DFT results

Q: What does DFT-r2SCAN give for Cl_i diffusion in 4H-silicon carbide (space group No. 186) (path: the lowest for long-range travel within one plane, charge -1) (remark: a rival form or path lies close; not checked against measurements)?
A: The energy barrier to migration with the cell volume changed hydrostatically by -1.5% is 1.304 eV, the energy barrier to migration with the cell volume changed hydrostatically by +1.5% is 1.247 eV, the migration energy at -2% biaxial strain in the (001) plane is 1.259 eV, the migration energy at +2% biaxial strain in the (001) plane is 1.273 eV, the migration energy at -1% strain under uniaxial stress along [100], most favorable orientation is 1.392 eV and the migration energy at +1% strain under uniaxial stress along [100], most favorable orientation is 1.343 eV.

Q: What does DFT-r2SCAN give for interstitial O in amorphous In-Ga-Zn-O with an In:Ga:Zn atomic ratio of 1:1:4 (at a site where it rests at charge 0 as a peroxide ion, with O bonded to Zn at 2.09 Å, Zn at 2.48 Å, In at 2.58 Å, and O bonded to Zn at 2.07 Å, In at 2.20 Å, In at 2.23 Å) (remark: a learned potential made the glass; not checked against measurements, and a related check on crystals missed; a single hole may be bound too weakly; one site in one model)?
A: The E_CBM - E(-1/0) is 0.83 eV, the E_CBM - E(-2/-1) is 0.64 eV, the E(-1/0) - E_VBM is 0.38 eV and the E(-2/-1) - E_VBM is 0.58 eV.

Task: estimate the scalar-relativistic ωB97M-V result for an isolated pair of neutral Be and Lu atoms (lowest electronic state found, relative to the separate atoms) (remark: not checked against measurements).
Answer: pair potential V(r) at r = 1 Å 39.33 eV, pair potential V(r) at r = 1.1 Å 25.65 eV, pair potential V(r) at r = 1.2 Å 17.24 eV, pair potential V(r) at r = 1.3 Å 12.04 eV, pair potential V(r) at r = 1.4 Å 8.750 eV and pair potential V(r) at r = 1.5 Å 6.582 eV

Q: What does HSE06 on r2SCAN geometries give for an O atom (bonded to 2 In and 2 Zn at 1.98 to 2.16 Å) in amorphous InGaZnO4 quenched at 3 K/ps (non-defective cell, melt-quench realization 8) (remark: such values missed their lab check; a learned potential made the glass)?
A: The ¹⁷O quadrupole coupling constant (C_Q) is -2.78 MHz.

Task: estimate the r2SCAN on HSE06 geometries result for a copper-on-silicon substitution (Cu_Si) in alpha-quartz silicon dioxide (charge +1, spin 2, about C2 symmetry, nucleus: O with 2 Si at 1.59 to 1.63 Å, 4.29 Å from the atom with the most spin, mean of 2 alike) (remark: a lower, rearranged state exists; in a test radical the isotropic part was over 25% off the all-electron value).
Answer: ¹⁷O isotropic hyperfine coupling constant -1.31 MHz and anisotropic ¹⁷O hyperfine coupling constant b (A∥ = a + 2b) -2.67 MHz

Q: What does r2SCAN on r2SCAN+rVV10 geometries give for a substrate-free Hf0.5Zr0.5O2 film with a thickness of 12 cation layers, cut parallel to the (101) plane of the polar Pca21 crystal (polar axis along c, alternating Hf and Zr planes, 3 H2O adsorbed on each surface and 1 H⁺ transferred from the positive to the negative surface per 37 Å² cell) (remark: not checked against measurements; some molecules are loosely bound and turn easily; sensitive to the arrangement of H)?
A: The vacuum-level shift on going from the negatively to the positively polarised face is -0.17 eV.

Task: estimate the optB88-vdW//rev-vdW-DF2 result for AlH(CH3)2Cl(ads) → Al(CH3)2Cl(ads) + H(ads) on IrAl(110) with mixed Al/Ir termination (remark: the same calculation in rev-vdW-DF2 missed its lab check; a bond is so stretched that an adsorbate may be little more than its pieces).
Answer: activation barrier relative to the adsorbed reactant 0.15 eV

Q: What does HSE06-D3(BJ)//r2SCAN+rVV10 give for the reaction NiH* + Cl* → Ni vacancy + NiHCl(g) at a top Ni atom (originally bonded to 5 Cl) on NiCl2 surface with (10-14) orientation (1.44 nm² surface cell) (remark: not checked against measurements; a state may be metastable)?
A: The E_des of the etch product is 2.94 eV.